r2SCAN predicts that oxygen vacancy in low-density amorphous InGaZnO4 (5.53 g/cm³) (168-atom model no. 8, EF = E_CBM, chemical potential from ½O2) (remark: a learned potential made the glass; not checked against measurements) has a ΔEf(min) + ΔEm(long-range) for charge state +2 of 3.92 eV.